Calculated properties

crystal  space group  system  functional  result
Cs2CaCd2Se4  C2/m, no. 12  (010) biaxial strain, ε = -3%  HLE17  calculated smallest direct gap 2.185 eV
TaMoS4  P1, no. 1  -  optB88-vdW  density of states within about 0.4 eV of the Fermi level 0.489 states/eV per atom